Computed values

Compound; Space group; System; Theory; Remark; Result
cubic Au; Fm-3m, #225; Se_Au at the unstable stacking fault along the 1/6[11-2] slip path on (111); DFT-r2SCAN; not checked against measurements; "ΔE_seg (site adjacent to the fault plane, nearest position, negative = segregation favored) -0.123 eV; Δγ per 1% of sites (dilute random solution estimate) -4.6 mJ/m²"
AlN; P63mc; P on N's site at the inversion domain boundary of the type IDB* on (10-10), charge 0; DFT-r2SCAN; not checked against measurements; "ΔE_seg (site adjacent to the fault plane, nearest position, negative = segregation favored) 0.109 eV; minimum segregation energy among sites near the fault, negative if attractive -0.030 eV"
hexagonal SiC; P63mc, #186; He_i at the (0001) single Shockley SF (3,1), 4H polytype, Zhdanov symbol read towards the Si-terminated face, charge state q = 0; r2SCAN (VASP); not checked against measurements; segregation energy at the most favorable site in or next to the fault (negative if bound) -0.009 eV
cubic Si; Fd-3m, #227; substitutional In on the Si site at the (111) intrinsic stacking fault, charge state -1; PBEsol on rescaled r2SCAN geometries (VASP); not checked against measurements; ΔE_seg (site adjacent to the fault plane, nearest position, negative = segregation favored) -0.100 eV
BN; F-43m; interstitial Na at the coherent twin boundary on (111), a rotation twin, charge +1; HSE06 on r2SCAN geometries; not checked against measurements; minimum segregation energy over sites in the planar fault, for the side of the polar fault on which the defect has the lower energy, negative if bound to the fault -1.950 eV
cubic GaAs; F-43m, #216; Sb_Ga at the (111) extrinsic stacking fault, charge state 0; r2SCAN (VASP); not checked against measurements; "ΔE_seg (site adjacent to the fault plane, nearest position, negative = segregation favored) -0.176 eV; minimum segregation energy among sites near the fault, negative if attractive -0.182 eV; change in the fault energy per 1% of sites (of the Ga sites, estimated for a dilute random solution) -5.2 mJ/m²"
cubic InP; F-43m, #216; substitutional Zr on the In site at the (111) intrinsic stacking fault, charge state +1; HSE06 on r2SCAN geometries (VASP); "not checked against measurements; uncertain by about 0.005 eV from the potential step across the fault"; dopant segregation energy at the site closest to the fault plane, taken from the side of the polar fault with the lower dopant energy, negative values meaning segregation is favored -0.067 eV
W; Im-3m; interstitial O at the coherent twin boundary on (112); DFT-r2SCAN; "not checked against measurements; may not be converged with the cell's size"; E_seg at the most favorable fault site, negative for attraction to the fault -1.766 eV
cubic InAs; F-43m, #216; arsenic on an indium site at an antiphase domain boundary lying on (110), after in-plane rigid-body translation from the ideal configuration, in the 0 charge state; HSE06 on r2SCAN geometries; not checked against measurements; ΔE_seg (site adjacent to the fault plane, nearest position, negative = segregation favored) -0.449 eV
cubic ScAl3; Pm-3m, #221; iron on an aluminum site at an antiphase domain boundary lying on (111), rigid-body shift (1/2)[1-10]; DFT-r2SCAN; not checked against measurements; "ΔE_seg (site adjacent to the fault plane, nearest position, negative = segregation favored) 0.255 eV; minimum segregation energy among sites near the fault, negative if attractive -0.203 eV; Δγ per 1% of sites (dilute random solution estimate) 7.9 mJ/m²"
cubic ZnTe; F-43m, #216; bromine on a tellurium site at a coherent twin boundary (CTB) on (111), rotational twin, defect charge q = +1; HSE06 on r2SCAN geometries; not checked against measurements; dopant segregation energy at the site closest to the fault plane, taken from the side of the polar fault with the lower dopant energy, negative values meaning segregation is favored -0.008 eV
B substituting for one Si atom at a depth of 3.0 Å in Co/Si-terminated CoSi(100); -; -; BEEF-vdW on rescaled rev-vdW-DF2 geometries; the same calculation in rev-vdW-DF2 missed its lab check on pure metals; E_seg (vs. equivalent site 4.4 Å deep, negative when this site is preferred) 0.00 eV
cubic Pt; Fm-3m, #225; interstitial F atom at an intrinsic stacking fault (ISF) on (111); DFT-r2SCAN; not checked against measurements; E_seg at the most favorable fault site, negative for attraction to the fault -1.140 eV
cubic Cu; Fm-3m, #225; Al_Cu at the unstable stacking fault along the 1/6[11-2] slip path on (111); PBEsol on r2SCAN geometries; not checked against measurements; ΔE_seg (site adjacent to the fault plane, nearest position, negative = segregation favored) -0.042 eV
cubic Ir; Fm-3m, #225; cobalt on an iridium site at a coherent twin boundary (CTB) on (111); RPBE on r2SCAN geometries; not checked against measurements; ΔE_seg (site adjacent to the fault plane, nearest position, negative = segregation favored) -0.111 eV
single Sb-for-Co substitution 0.7 Å under the terminating Si plane of CoSi2(111); -; structural relaxation displaces antimony from the site; BEEF-vdW on rescaled rev-vdW-DF2 geometries; "the same calculation in rev-vdW-DF2 missed its lab check on pure metals; the thin clean slab is slightly more stable with its upper planes slid; reference state: metastable, as a structure with a displaced host atom lies lower"; E_seg (vs. equivalent site 3.8 Å deep, negative when this site is preferred) -2.75 eV